First-principles data

r2SCAN run on cubic elemental tantalum (Ta) in Im-3m, #229, one chlorine atom captured by a single vacancy, nearest neighbors of Cl: 5 Ta finished: minimum Cl-Ta distance = 2.52 Å, Cl–vacancy distance (vacancy on the nearest ideal Ta site) = 0.90 Å
HSE06 run on rhombohedral IGZO (ZnInGaO4) in R3m, #160, In-site Bi finished: distance between Bi and its nearest neighbor O in the +2 charge state = 2.10 Å, displacement of Bi from the lattice site in charge state +2 = 0.00 Å, distance between Bi and its nearest neighbor O in the 0 charge state = 2.32 Å, displacement of Bi from the lattice site in charge state 0 = 0.02 Å